First-principles data

| crystal | space group | case | method | result | observed |
|---|---|---|---|---|---|
| Ba3SnS4 | R3m | - | DFT (r2SCAN) | volumetric mass density 4.26 g cm⁻³; energy above the convex hull of competing phases 3 meV atom⁻¹; cohesive energy per atom 4.61 eV atom⁻¹ | - |
| Pd4HgIn3 | Im-3m | - | DFT (PBEsol) | volumetric mass density 11.80 g cm⁻³; total DOS at the Fermi energy 0.34 per eV per atom | - |
| MgBe2Cl6 | C222 | - | DFT (r2SCAN) | volumetric mass density 2.05 g cm⁻³; energy above the convex hull of competing phases 58 meV atom⁻¹; cohesive energy per atom 3.66 eV atom⁻¹ | - |
| BaCu2S2 | I4/mmm | - | DFT (r2SCAN) | volumetric mass density 5.71 g cm⁻³; energy above the convex hull of competing phases 12 meV atom⁻¹; cohesive energy per atom 4.26 eV atom⁻¹ | - |
| MnZn2As2 | P-3m1 | - | r²SCAN+rVV10 | volumetric mass density 6.08 g cm⁻³; energy above the convex hull of competing phases 38 meV atom⁻¹; cohesive energy per atom 2.83 eV atom⁻¹ | - |
| K2Ge(OH)6 | R-3 | - | DFT (r2SCAN) | volumetric mass density 2.89 g cm⁻³; energy above the convex hull of competing phases -19 meV atom⁻¹; cohesive energy per atom 3.89 eV atom⁻¹ | - |
| NaLa2FeO6 | R-3 | - | r²SCAN+U | volumetric mass density 6.10 g cm⁻³; energy above the convex hull of competing phases 15 meV atom⁻¹ | - |
| CaCd2Sb2 | P63/mmc | - | r²SCAN+rVV10 | volumetric mass density 5.82 g cm⁻³; cohesive energy per atom 2.61 eV atom⁻¹ | - |
| rhombohedral Sb2Te3 | R-3m | - | rev-vdW-DF2 | volumetric mass density 6.35 g cm⁻³; energy above the convex hull of competing phases -30 meV atom⁻¹; total DOS at the Fermi energy 0.00 per eV per atom | density = 6.5 g/cm³ (rhombohedral) |
| LiMgZnAl | F-43m | without spin polarization | DFT (r2SCAN) | volumetric mass density 3.20 g cm⁻³; total DOS at the Fermi energy 0.198 per eV per atom | - |
| LiMo3Te3I | P-1 | without spin polarization | r²SCAN+D4 | volumetric mass density 6.83 g cm⁻³ | - |
| Zr2SiSb3 | P-4m2 | - | r²SCAN+rVV10 | volumetric mass density 7.26 g cm⁻³; energy above the convex hull of competing phases 4 meV atom⁻¹; cohesive energy per atom 4.86 eV atom⁻¹; total DOS at the Fermi energy 0.26 per eV per atom | - |
| InBi (indium bismuthide) | P4/nmm | - | DFT (r2SCAN) | volumetric mass density 8.50 g cm⁻³; energy above the convex hull of competing phases 59 meV atom⁻¹; cohesive energy per atom 2.37 eV atom⁻¹; total DOS at the Fermi energy 0.25 per eV per atom | - |
| La4B2N5 | C2/m | - | r²SCAN+rVV10 | volumetric mass density 6.58 g cm⁻³; energy above the convex hull of competing phases -1 meV atom⁻¹; cohesive energy per atom 6.45 eV atom⁻¹; total DOS at the Fermi energy 0.11 per eV per atom | - |
| AcRh3B2 | P6/mmm | - | DFT (r2SCAN) | volumetric mass density 10.89 g cm⁻³; energy above the convex hull of competing phases 59 meV atom⁻¹; cohesive energy per atom 6.00 eV atom⁻¹; total DOS at the Fermi energy 0.46 per eV per atom | - |
| TaSeS | P-3m1 | - | r²SCAN+rVV10 | volumetric mass density 7.73 g cm⁻³; energy above the convex hull of competing phases 2 meV atom⁻¹; total DOS at the Fermi energy 0.45 per eV per atom | - |